Computed values

| Crystal | System | Theory | Remark | Energy relative to the bulk monoclinic (P21/c) phase and free H2O at 0 K [meV per cation] |
|---|---|---|---|---|
| substrate-free HfO2 film 5 cation layers thick, cut parallel to the (-111) plane of the monoclinic P21/c crystal | with 4 H2O taken up on each face per 44 Å² cell | LDA on r2SCAN+rVV10 geometries | not checked against measurements | -229.0 |